{"formula": "Y₃Ge₂", "sg": "P4/mbm", "xc": "r²SCAN", "computed energy band gap [eV]": 0.00}
{"formula": "Nb₂VC₂", "sg": "Immm", "xc": "r²SCAN", "computed energy band gap [eV]": 0.00}
{"formula": "ordered K₁.₅Na₀.₅O", "sg": "P4₂/mcm", "xc": "HSE", "computed energy band gap [eV]": 3.09}
{"formula": "Tl₃CdF₅", "sg": "P4/nmm", "xc": "HSE", "computed energy band gap [eV]": 3.63}
{"formula": "tetragonal strontium stannate", "sg": "I4/mcm", "xc": "HSE", "computed energy band gap [eV]": 3.54, "expt.": "SrSnO3 (orthorhombic perovskite, Pnma): band gap = 4.27 eV (indirect)"}
{"formula": "PbO", "sg": "R3", "xc": "HSE", "computed energy band gap [eV]": 3.04, "expt.": "PbO (litharge (α, tetragonal), P4/nmm): band gap = 1.9 eV"}
{"formula": "TlAuBr4", "sg": "P21/c", "xc": "r2SCAN+rVV10", "computed energy band gap [eV]": 1.38}
{"formula": "TlAuS₂", "sg": "C2/c", "xc": "r²SCAN", "computed energy band gap [eV]": 0.83}
{"formula": "CsCl-type magnesium telluride", "xc": "HSE", "computed energy band gap [eV]": 0.00, "expt.": "MgTe (phase not stated): band gap = 3.5 eV (approximate)"}
{"formula": "Li2IBr", "sg": "P3m1", "xc": "HSE", "computed energy band gap [eV]": 5.12}
{"formula": "NaInSe2", "sg": "R-3m", "xc": "HSE", "computed energy band gap [eV]": 1.83}
{"formula": "ZnSc₂Te₄ spinel", "xc": "HSE06 with spin-orbit coupling", "computed energy band gap [eV]": 0.00}